Compound	System	Theory	Remark	log10(k_obs/s⁻¹) under pseudo-first-order conditions, 100 Pa co-reactant, 200 °C	log10(k_obs/s⁻¹) under pseudo-first-order conditions, 100 Pa co-reactant, 300 °C	log10(k_obs/s⁻¹) under pseudo-first-order conditions, 100 Pa co-reactant, 400 °C
the gas-phase reaction AsBr3 + NH3 → AsBr2(NH2) + HBr	-	transition-state theory on PBE0-D3(BJ)	not checked against measurements; the saddle lies below the separated products; the barrier from the reactants' complex may be much higher	-0.8	-0.2	0.3
gas-phase reaction Ir(allyl)(cod) + NH3 → Ir(NH2)(cod) + propene	cod: 1,5-cyclooctadiene	transition-state theory on r2SCAN-D4//PBE0-D3(BJ)	not checked against measurements; the saddle lies below the separated products; a species has a lower, rearranged form; the barrier from the reactants' complex may be much higher	-2.8	-1.3	-0.8
gas-phase reaction RuF6 + NH3 → RuF5(NH2) + HF	-	transition-state theory on ωB97M(2)//PBE0-D3(BJ)	not checked against measurements; the functionals disagree widely; the reactants first form a complex; the barrier from the reactants' complex may be much higher	2.9	3.1	3.2
the gas-phase reaction SiMe(OMe)3 + H2O → Si(OH)(OMe)3 + CH4	-	transition-state theory on ωB97M(2)//PBE0-D3(BJ)	not checked against measurements; the barrier from the reactants' complex may be much higher	-18.2	-14.8	-12.3
gas-phase reaction Ga(OtBu)3 + H2O → Ga(OH)(OtBu)2 + tBuOH	-	transition-state theory on PBE0-D3(BJ)	not checked against measurements; the saddle lies below the separated products; the reactants first form a complex; the barrier from the reactants' complex may be much higher	6.5	5.8	5.3
gas-phase reaction Sb(SiMe3)3 + NH3 → Sb(SiMe3)2(NH2) + SiHMe3	-	transition-state theory on ωB97M-V//PBE0-D3(BJ)	not checked against measurements; the barrier from the reactants' complex may be much higher	-24.0	-19.3	-16.0
gas-phase reaction InEt2(hmds) + HF → InEtF(hmds) + C2H6	hmds: bis(trimethylsilyl)amido	transition-state theory on ωB97M-V//PBE0-D3(BJ)	not checked against measurements; the barrier from the reactants' complex may be much higher	0.5	0.9	1.1
the gas-phase reaction B(OEt)3 + NH3 → B(NH2)(OEt)2 + EtOH	-	transition-state theory on ωB97M-V//PBE0-D3(BJ)	not checked against measurements; the barrier from the reactants' complex may be much higher	-9.3	-7.2	-5.8